When cubic Mg2Si (space group Fm-3m) is calculated with rSCAN, the calculated bandgap energy is 0.4 eV. Measurements on it find a band gap of 0.77 eV (antifluorite, 0 K).